DFT results

With PW91, we obtain for Ta2NbC3 [P-62m] (remark: doubtful: it includes the strain energy of another functional's geometry) an E_f of -0.17 eV atom⁻¹.
Calculations on the point defect Bi_Mo in TiMoS2Te2 [P-6m2] (11.1% Bi substitution) with rev-vdW-DF2 yield a unit-cell edge length a of 3.412 angstrom, a length of lattice vector c of 13.20 angstrom, a ⟨d⟩ from the doped site to its 6 NNs of 2.749 angstrom and a relative variation of the volume per atom of 3.275 %.
With PBE, we obtain for Ba substituting for La in CaCu5-type LaNi5 [P6/mmm] (25% Ba) a unit-cell edge length a of 5.042 angstrom, a length of lattice vector c of 3.977 angstrom, a ⟨d⟩ from the doped site to its 18 NNs of 3.142 angstrom and a relative variation of the volume per atom of 1.432 %.
Calculations on the neutral point defect Vac_Nb (next to 2 Nb, 8 Si and 2 Ti) in Nb3Ti5Si8 [Cmmm] (32-atom simulation cell) with PBE yield a DOS near E_F (about ±0.4 eV) of 0.672 states/eV per atom.
Calculations on the point defect N_O (next to 3 Mg and 3 Zn) in Mg2ZnO3 [P-3m1] (+3% biaxial strain in the (0001) plane (cubic {111}), 1 in 12 substituted) with PBEsol yield a computed widest gap in the density of states around E_F of 2.227 eV and a computed HOMO-LUMO gap of 0.000 eV.
With PET-OMAD-S (machine-learned potential), we obtain for the (11-20) surface of Mg2Sn2As3 [R3m] (10.1 Å film) an E_surf of 0.49 J m⁻².
With HSE06@PBE, we obtain for K4AgAuAs2 [C2/m] a computed band gap E_g of 1.66 eV.
With PBE, we obtain for the (1 1 0) surface of MoNiSi [F-43m] (4.0 Å thick) an average nearest-neighbour interatomic distance of 2.348 angstrom, a film thickness measured between the outermost atomic centers of 2.127 angstrom and a separation of the closest pair of atoms of 2.322 angstrom.
Calculations on tetragonal SrHfO3 [I4/mcm] with r²SCAN yield an effective mass of electrons of 0.61 m_e.
Calculations on a sheet of ZrCl with PBEsol yield a unit-cell edge length a of 3.391 angstrom and a thickness d from the bottommost to the topmost atom of 5.824 angstrom.
With PBE, we obtain for Mo2C [P-3m1] a DOS near E_F (about ±0.2 eV) of 0.499 states/eV per atom and an average Fermi velocity of 6.081 10⁵ m/s.
With rSCAN, we obtain for Li2BiSbO6 [R3] (remark: doubtful) a directionally averaged hole effective mass (harmonic mean) of 3.143 m_e.